Simulation summary

crystal	space group	theory	offset of the lowest direct bandgap above the fundamental bandgap (HSE06 hybrid functional with spin–orbit interaction) [eV]	HSE06 energy gap without minus with spin-orbit interaction [eV]
monoclinic In8Te12S3	#15	HSE06 with spin-orbit coupling	0.02	0.09
tetragonal thallium gallium telluride (TlGaTe2)	#140	HSE06 with spin-orbit coupling	0.00	0.20
Na2MgSbI	P4/nmm	HSE06 with spin-orbit coupling	0.00	0.18